| crystal | case | theory | remark | out-of-plane IR intensity per cell [km/mol] |
|---|---|---|---|---|
| (0001) surface of β-Si₃N₄ bearing 6.0 NH₂ and 6.0 NH per square nanometer | band of the symmetric C-H stretch of CH3 bonded to Si (3 modes per cell) at the reacting site after the step N-H* + SiMe3Cl → N-SiMe3* + HCl, 1.5 nm² cell | r2SCAN+rVV10 | not checked against measurements; the product may have lower forms | 3.8 |